Computed values

Compound, Space group, Case, Method, Remark, Result
"Si(100)-(2×1), with one H on each dimer atom", -, "reaction Si-H* + AlMe2Cl → Si-AlMeCl* + CH4 (ligand exchange on a hydrogen-ended surface), 1.18 nm² cell", HSE06-D3(BJ)//r2SCAN+rVV10 with a ωB97M-V cluster correction, not checked against measurements, "adsorption energy before reaction (negative if bound) -0.65 eV; reaction energy (from the separated reactants to the separated products) -0.61 eV; reaction energy (from the separated reactants to the adsorbed products, before desorption) -0.83 eV; desorption energy of the gaseous product 0.22 eV"
"bare, unpassivated NiSi(010) (space group No. 62, Pnma setting, b shortest)", -, "surface Ni atom (bonded to 4 Si, and to S of the adsorbate; 0.1 Å above the adsorbate-free surface's top heavy atom) beside intact adsorbed COS, surface coverage 0.89 nm⁻²", r2SCAN ΔSCF on r2SCAN+rVV10 geometries, "its lab check passed, but had no case like this; the thin slab distorts; the surface is metastable, as it has a lower form", core-level Ni 2p3/2 binding-energy shift (relative to the substrate's own line) -0.79 eV; initial-state part of the Ni 2p3/2 shift (relative to the substrate's own line) -0.78 eV; final-state (screening) part of the Ni 2p3/2 shift (relative to the substrate's own line) -0.01 eV
Hf3As2, Pnma, "r2SCAN-relaxed structure, b < c < a", HSE06 + Boltzmann transport with a constant mean free path, the same calculation in r2SCAN missed its lab check, apparent carrier density from the size of the mean Hall coefficient at 295 K 0.556 ×10²² cm⁻³; Hall mobility at 295 K per nm of mean free path 3.34 cm²/(V s)
Ca2MgPt2, Immm, -, r2SCAN + SOC, not checked against measurements, electron-phonon coupling constant λ 0.240; transport electron-phonon coupling constant λ_tr (along a) 0.229; transport electron-phonon coupling constant λ_tr (along b) 0.253; transport electron-phonon coupling constant λ_tr (along c) 0.208; logarithmic average phonon energy ω_log 12.5 meV
"thermal ALD of NiSi2 on Si-terminated NiSi2(111) from Ni(dmap)2, then SiH4, then H2", -, "doses: 10 Pa for 2 s then 100 Pa for 10 s then 100 Pa for 10 s, with 5 s purges, dmap: 1-dimethylamino-2-propoxide", a mean-field microkinetic model on rev-vdW-DF2 (worse than guessing on published processes), "this model missed its lab check; growth from the precursor alone may be false; the model has no sink for the precursor's carbon, so any that stays limits growth; saturation is unsure, as dense layers rebuild the surface; no growth of NiSi2, with solid SiO2 favoured; that may be false, as this functional puts deposition too far uphill", net Ni growth per cycle (100 °C) 0.00 atoms/nm²; net Si growth per cycle (100 °C) 0.00 atoms/nm²; net Ni growth per cycle (300 °C) 0.00 atoms/nm²; net Si growth per cycle (300 °C) 0.00 atoms/nm²; net Ni growth per cycle (400 °C) 0.029 atoms/nm²; net Si growth per cycle (400 °C) 0.059 atoms/nm²
"amorphous mixed oxide of indium, gallium and zinc in the atomic proportions 4:1:1", -, "In atom (with a share of the trapped electrons; neighbours O at 2.06, 2.20, 2.25 and 2.38 Å; nearest metal In at 2.92 Å; 1.62 Å from the defect) at an O vacancy holding one H (charge -1; as H on metal; the missing O was bonded to 3 In and 1 Ga; nearest metals In at 1.6 Å, In at 1.7 Å, In at 2.5 Å, In at 3.3 Å and In at 3.4 Å)", LAK on r2SCAN geometries, "such values missed their lab check, which had only other elements; a learned potential made the glass; it may ionize in a larger cell; metals trap two of the electrons, and in HSE06 such forms are almost never as stable as charge +1", quadrupole coupling C_Q of ¹¹⁵In -279 MHz; field-gradient asymmetry η 0.34
clean Si(001)-2×1 with one Ge atom just underneath the site, -, "reaction SiH4(g) → SiH3* + H* (dissociative adsorption) at the two atoms of one dimer (bare Si and bare Si), 2.36 nm² surface cell", transition-state theory on HSE06-D3(BJ)//r2SCAN+rVV10, r2SCAN+rVV10 missed its lab check on barriers, "log10 of the rate constant of crossing the barrier in s⁻¹ (from the adsorbed state, 800 °C) 10.8; log10 of the rate constant of crossing the barrier in s⁻¹ (from the adsorbed state, 1000 °C) 11.0"
hexagonal lanthanum oxide, -, "Mn dopant on a La site (Mn(La)), total magnetic moment 3 μB for q = +1 and 4 μB for q = 0, metastable configuration at q = +1", hybrid DFT (HSE06), one charge is never the lowest (negative U); may be a broken-symmetry spin state; such energies were too low in their lab check, vertical emission energy if radiative (electron capture at charge +1) 3.47 eV
the aqueous cleavage of the Si-N bond of Si(NHSiH3)(NH2)2-NH2 (a cluster model of silicon nitride) by F⁻, -, "3 further explicit waters, etchant at 1 mol/L, associative path", ωB97M-V/SMD//B3LYP-D4, this method missed its lab check, electronic energy of the product complex relative to the separated reactants -80.8 kJ/mol
low-density a-InGaZnO4 model with ρ = 5.24 g·cm⁻³, -, "O atom (bonded to 1 In, 1 Ga and 2 Zn; to 1 In, 1 Ga and 1 Zn without the defect; 2.00 Å from the defect) at an O vacancy (charge +2; the missing O was bonded to 1 In, 1 Ga and 1 Zn; nearest metals In at 1.8 Å, Zn at 2.1 Å, Ga at 2.5 Å, Zn at 2.8 Å and Zn at 3.1 Å)", LAK on r2SCAN geometries, "such values missed their lab check; a learned potential made the glass; includes a lasting rearrangement of the glass; the sign means little, as η is near 1", quadrupole coupling C_Q of ¹⁷O -3.30 MHz
bare Ru(0001) surface, -, "N atom (in C2H6N; bonded to 2 C, and to 2 Ru of the surface; one of 2 alike) of the adsorbed product of the step Ti(NMe2)3* → Ti(NMe2)2* + NMe2* (earlier: Ti(NMe2)4 dissociates at its bond to NMe2), surface coverage 0.99 nm⁻²", PBEsol ΔSCF on r2SCAN+rVV10 geometries, "its lab check passed, but had no case like this; the product may have lower forms", "core-level N 1s binding energy (from the Fermi level, calibrated to one measured line) 398.72 eV"
pristine Mo(110), -, "reaction Ru(EtCp)2 → Ru(EtCp)* + EtCp* (Ru(EtCp)2 = bis(ethylcyclopentadienyl)ruthenium) at a full inhibitor layer of butylphosphonic acid (bound by BuPO3H2 → PC4H10O3* + ½ H2; 5.9 per nm²), less one molecule per cell,, 1.54 nm² periodic slab, gas held at 10 Pa", transition-state theory on r2SCAN+rVV10, "not checked against measurements; a surface atom is drawn up, over an unknown barrier; from a constrained structure, not a true saddle; its electronic state is in doubt; the reference layer relaxed to a lower form; with estimated vibrations", log10 of the prefactor of the reaction from the adsorbed state in s⁻¹ (250 °C) 12.9; log10 of the rate constant of the reaction from the adsorbed state in s⁻¹ (250 °C) -72.8
dication [In(OH)(H2O)5]²⁺ in water, -, "octahedral, S = 0", ωB97M-V/SMD//B3LYP-D4 with no outer waters, -, HOMO energy -10.982 eV; LUMO energy (may be a diffuse state) -0.087 eV; continuum solvation energy -986.9 kJ/mol; dipole moment (about the center of mass) 8.15 D
In-Ga-O in the amorphous phase (In:Ga at. ratio 3:1), -, "In atom (bonded to 6 O; 3.84 Å from the defect) at interstitial H (charge +1; as a hydroxyl; nearest metals Ga at 2.4 Å, In at 2.5 Å, Ga at 2.5 Å, In at 2.6 Å and In at 3.3 Å)", DFT (r2SCAN), "such values missed their lab check, which had only other elements; a learned potential made the glass", quadrupole coupling C_Q of ¹¹⁵In 84 MHz; field-gradient asymmetry η 0.11
YRh2Si2, I4/mmm, "orientation-averaged, single crystal, diffuse surface scattering (p = 0)", PBEsol + a Boltzmann size-effect model, not checked against measurements; its bulk resistivity comes from a calculation that missed its lab check, square-wire resistivity at 295 K (5 nm wide) 53.6 μΩ cm; square-wire resistivity at 295 K (10 nm wide) 36.3 μΩ cm; square-wire resistivity at 295 K (20 nm wide) 27.4 μΩ cm; square-wire resistivity at 295 K (50 nm wide) 22.1 μΩ cm
the reaction cyclo[C(CHCH2)CHCHCHCH]* → cyclo[C(CHCH)CHCHCHCH]* + H* on Al-terminated RuAl(100), -, -, rev-vdW-DF2, this method missed its lab check, activation barrier from the adsorbed reactant 1.33 eV
wz-Al0.67Sc0.33N with a cation-site B concentration of 16.7%, -, "(0001)-oriented film at -2% biaxial strain, single Al24Sc16B8N48 special quasirandom structure", r2SCAN+rVV10, this method missed its lab check, optical permittivity perpendicular to c 5.31; optical permittivity along c 5.36
(101) face of alpha-cristobalite SiO2 carrying 4.9 hydroxyls per square nanometre as single silanols, -, "Si atom (in C3H9O3Si; bonded to O and 2 C, and to O of the surface) of the adsorbed product of the step O-SiMe3* + O3 → O-SiMe2(OOOMe)* (earlier: SiMe3(NMe2) binds at O-H and loses NMe2 as HNMe2), surface coverage 0.61 nm⁻²", r2SCAN+rVV10, the product may have lower forms, bond length Si-O 1.71 Å; bond length Si-C 1.84 Å; bond length Si-O (to the surface) 1.64 Å; height above the adsorbate-free surface's top heavy atom 1.3 Å
amorphous HfO2 on amorphous In3GaZn2O8, -, "O atom (bonded to 1 H at 0.97 Å, 2 Hf at 2.17 to 2.27 Å and 1 Zn at 2.22 Å; bonded to the added H; 1.2 Å into the amorphous HfO2 from the interface) at an O vacancy with added H (charge +1; 0.4 Å into the amorphous HfO2 from the interface) in a stack", PBEsol ΔSCF on HSE06 geometries, atoms' shifts narrowly missed their lab check; one small model of the interface; atoms move off their sites; the passivant doesn't stay bonded at the defect; includes this model's interface dipole, core-level O 1s binding-energy shift (relative to the mean line inside the amorphous In3GaZn2O8 without the defect) 1.14 eV; initial-state part of the O 1s shift (relative to the mean line inside the amorphous In3GaZn2O8 without the defect) 0.38 eV; final-state (screening) part of the O 1s shift (relative to the mean line inside the amorphous In3GaZn2O8 without the defect) 0.76 eV
cuprous oxide, Pn-3m, Zn dopant on a Cu site (Zn(Cu)), G₀W₀@r2SCAN + r2SCAN relaxation energies, "spin-orbit coupling matters here, and is left out; not converged with the cell's size; not checked against measurements", transition level above valence band (+1/0) 1.07 eV
α-alumina, R-3c, "C–H complex (C(Al)–H(i)), charge -1, spin 1/2, about C1 symmetry, nucleus: Al with 6 O at 1.84 to 2.13 Å, 3.08 Å from the atom with the most spin", DD-PBE0 on HSE06 geometries, this charge is never the stable one, quadrupole coupling eQVzz/h of ²⁷Al 5.23 MHz; net spin on the atom (in its Voronoi cell) 0.004 electrons
alpha-gallium oxide, R-3c, Cl in an interstitial position (Cl(i)), hybrid DFT (HSE06), -, "distance from the Cl atom to its nearest neighbour, O (charge +5) 1.50 Å; distance from the Cl atom to its nearest neighbour, O (charge +3) 1.76 Å; distance from the Cl atom to its nearest neighbour, Ga (charge +1) 2.21 Å"
gaseous AlO2⁺, -, "singlet, rearranged, cation of: aluminium dioxide", r2SCAN-D4//ωB97X-D3(BJ), a ground state's spin is unsure, electronic energy of the triplet relative to the singlet 0.21 eV
"HfO2 (polar orthorhombic, No. 29) doped with Al on 3.12% of cation sites and F on 1.56% of anion sites", -, "unstressed, one Hf31AlO63F SQS, +P to −P along the lowest unconstrained path located, 32 f.u. switched", DFT (LDA), not checked against measurements, switching barrier 61.0 meV per formula unit